Calculated properties

CHC adsorbed on Ru(10-15) by rev-vdW-DF2 (remark: this method missed its lab check) → formation energy with CH4(g) and H2(g) as reference states 1.29 eV